Task: estimate the r2SCAN meta-GGA result for 193Ir Mössbauer spectroscopy of Ti₄NbIr (C2/m, No. 12).
Answer: quadrupole splitting (Ir) 1.09 mm/s, field gradient Vzz (Ir) 6.24 ×10²¹ V/m² and field gradient's asymmetry (Ir) 0.91

Task: estimate the r2SCAN meta-GGA result for Sr₂Ni₃IrSn₄ (P4̄m2, No. 115).
Answer: quadrupole coupling size (Ir) 51.2 MHz and highest NQR line (Ir) 25.6 MHz

Q: What does r2SCAN with HSE06 band edges give for W on Nb's site in Ba2LaNbO6 (C2/m) (in the growth that favours it most) (remark: further charges may be stable)?
A: The formation energy with Fermi level in mid gap is -1.11 eV.

Task: estimate the r2SCAN meta-GGA result for Sr₂IrPt₃Sb₄ (P4̄m2, No. 115).
Answer: field gradient Vzz (Ir) -1.06 ×10²¹ V/m² and field gradient's asymmetry (Ir) 0.00

Q: What does r2SCAN + SOC give for V₅WAl₂ (P4̄m2, No. 115)?
A: The orbital moments (spins along c, W) is 0.004 μB and the orbital moments (spins along a, W) is 0.000 μB.

Task: estimate the r2SCAN meta-GGA result for ordered HgGe₀.₅Si₀.₅P₂ (I4̄, No. 82).
Answer: hole polaron mass 0.25 m_e

Task: estimate the DD-RSH-CAM result for W on Ta's site in Sr4Ta2O9 (P63/m).
Answer: transition level above valence band (-2/-3) 6.72 eV and transition level below conduction band (-2/-3) 0.89 eV

Task: estimate the r2SCAN with HSE06 band edges result for Cd₂SeTe (001) covered by NbIr₃ (remark: this method failed its lab check).
Answer: electron barrier 0.04 eV and hole barrier 1.06 eV

Task: estimate the PBE0 result for Al vacancy in rhombohedral LaAlO3 (R-3c).
Answer: metastable transition level above valence band (0/-1) 1.55 eV, metastable transition level above valence band (-1/-2) 1.65 eV and metastable transition level above valence band (-2/-3) 1.25 eV

Q: What does r2SCAN meta-GGA give for Cu₂AlBS₄ (I4̄, No. 82) (remark: signs depend on the cell's orientation)?
A: The electrons' part of the Pockels coefficient (r41) is 0.24 pm/V and the electrons' part of the Pockels coefficient (r63) is 0.23 pm/V.

Q: What does r2SCAN + SOC give for Mn₃FeIr₄ (Pmmm, No. 47)?
A: The magnetic anisotropy constant is 1.20 MJ/m³ and the magnetic anisotropy energy is 0.20 meV per magnetic atom.

Q: What does r2SCAN + SOC give for Zr₃MnRu₂ (P4/mmm, No. 123)?
A: The magnetic anisotropy constant is -0.43 MJ/m³ and the magnetic anisotropy energy is -0.28 meV per magnetic atom.

Task: estimate the r2SCAN with HSE06 band edges result for nitrogen on the oxygen site in Zn₄B₆O₁₃ (I4̄3m, No. 217) (position 2a, x/a = 0, y/b = 0, z/c = 0).
Answer: unpaired electrons (charge +1) 2

Task: estimate the r2SCAN shifted to the HSE06 gap result for Rb₂LiHg₃F₁₂ (R3̄, No. 148).
Answer: theoretical onset above band gap 1.07 eV, onset of direct absorption at 10 per μm 3.51 eV, direct absorption at 589 nm 0.00 per μm and efficiency of an ideal solar cell 0.5 μm thick by direct absorption 1.5 %

Q: What does HSE06 hybrid DFT give for interstitial O in In3PO4 (P63) (remark: further charges may be stable)?
A: The transition level above valence band (0/-2) is 0.61 eV and the transition level below conduction band (0/-2) is 0.57 eV.

Q: What does HSE06 + SOC give for valence-band holes in bis(thiourea) cadmium thiocyanate (P1̄, No. 2) (remark: The holes are so heavy that they may hop rather than move in bands, which the calculation assumes)?
A: The highest power factor over relaxation time (300 K) is 9.0 ×10¹⁰ W/(m K² s), the highest power factor over relaxation time (600 K) is 15 ×10¹⁰ W/(m K² s) and the highest power factor over relaxation time (900 K) is 17 ×10¹⁰ W/(m K² s).

Task: estimate the r2SCAN + SOC result for ScV₂O₄ (I4₁/amd, No. 141).
Answer: magnetic anisotropy constant -0.44 MJ/m³ and magnetic anisotropy energy -0.11 meV per magnetic atom

Q: What does r2SCAN meta-GGA give for skutterudite SrOs₄Sb₁₂?
A: The field gradient Vzz (Os) is 12.9 ×10²¹ V/m², the field gradient's asymmetry (Os) is 0.00, the quadrupole coupling size (Os) is 268 MHz and the highest NQR line (Os) is 134 MHz.

Task: estimate the r2SCAN meta-GGA result for CaLa₄Y₃S₈ (R3̄m, No. 166).
Answer: lowest plasmon 2.33 eV and width of clear window above plasmon 0.00 eV

Q: What does r2SCAN+rVV10 with HSE06 band edges give for a F4̄3m AlAs (111)A/Pnma PbBr₂ (001) junction?
A: The valence offset (film less substrate) is 2.19 eV and the conduction offset (film less substrate) is 0.77 eV.

Q: What does r2SCAN meta-GGA give for Bi₇O₄(PO₄)₄ (P1̄, No. 2)?
A: The energy above hull is 20 meV/atom, the cohesive energy is 4.66 eV/atom and the formation energy with spin-orbit coupling is -1.773 eV/atom.

Q: What does HSE06 + SOC give for MoAl₅ (P6₃22, No. 182)?
A: The undoped Seebeck coefficient (600 K) is 5 μV/K.

Q: What does r2SCAN with HSE06 band edges give for vanadium on the bismuth site in Bi₄V₂O₁₁ (P1̄, No. 2) (atomic position 2i: 0.26, 0.09, 0.35) (remark: further charges may be stable)?
A: The transition level above valence band (+2/+1) is 2.43 eV and the transition level below conduction band (+2/+1) is 0.87 eV.

Task: estimate the r2SCAN meta-GGA result for SrCa₂Al₂ (C2/m, No. 12).
Answer: states at the Fermi level 0.66 per eV per atom

Task: estimate the r2SCAN meta-GGA result for 197Au Mössbauer spectroscopy of Pt₂AuZn₆ (Immm, No. 71).
Answer: quadrupole splitting (Au) 1.46 mm/s, field gradient Vzz (Au) 13.8 ×10²¹ V/m² and field gradient's asymmetry (Au) 0.03

Task: estimate the r2SCAN meta-GGA result for TiP₃TeO₁₂ (R3c, No. 161).
Answer: elastic constant (C12) 95.9 GPa

Q: What does G0W0@r2SCAN, plus r2SCAN's shift by spin-orbit coupling give for hexagonal lanthanum oxysulfide (structure from r2SCAN relaxation)?
A: The theoretical band gap is 4.5 eV.

Q: What does r2SCAN + SOC give for FeRh6Al (C2/m)?
A: The orbital moments (spins along b, Fe) is 0.055 μB and the orbital moments (spins along [−0.08 0 1], Fe) is 0.061 μB.

Q: What does r2SCAN meta-GGA give for ScCo₄Zn (F4̄3m, No. 216)?
A: The universal anisotropy index is 0.71.

Task: estimate the r2SCAN + SOC result for NaFeV₂O₇ (C2, No. 5).
Answer: orbital moments (spins along b, Fe) 0.014 μB and orbital moments (spins along [1 0 0.89], Fe) 0.014 μB

Task: estimate the r2SCAN + SOC result for V₇Sn (I4/mmm, No. 139).
Answer: magnetic anisotropy constant 0.059 MJ/m³ and magnetic anisotropy energy 0.0085 meV per magnetic atom

Q: What does r2SCAN meta-GGA give for 197Au Mössbauer spectroscopy of BaAuH₂ (P2₁/c, No. 14)?
A: The quadrupole splitting (Au) is -8.93 mm/s, the field gradient Vzz (Au) is -83.8 ×10²¹ V/m² and the field gradient's asymmetry (Au) is 0.17.